Computed values

Calculations on CdSe₂Te₃Zn₄ (R3m, #160) (under uniaxial strain of -2% in the [1-100] direction) with HISS+SOC yield a theoretical min. direct gap of 1.106 eV, a strain energy per atom of 2.274 meV atom⁻¹ and a stress along the uniaxial loading direction (positive for tension) of -1.327 GPa. With r²SCAN+D3(BJ), we obtain for Li2CaI4 (Cmmm) a theoretical min. direct gap of 4.215 eV.